DFT results

Ca2Ga3Al (space group Cm) by r²SCAN (remark: without LO-TO splitting) => highest-frequency Γ mode without LO–TO splitting 291 cm-1
tetragonal Pd1 Ta1 (space group P4/nmm), +1.6% uniaxial strain along [100], other dimensions held by r²SCAN (remark: without LO-TO splitting) => highest-frequency Γ mode without LO–TO splitting 191 cm-1
tetragonal Mo4 W5 (space group I4/mmm), -3% biaxial strain in the (100) plane, other dimensions held by PBEsol (remark: without LO-TO splitting) => highest-frequency Γ mode without LO–TO splitting 278 cm-1
monoclinic Hf2 Se4 Te2 Ti1 (space group C2/m) by rVV10 (remark: without LO-TO splitting) => highest-frequency Γ mode without LO–TO splitting 242 cm-1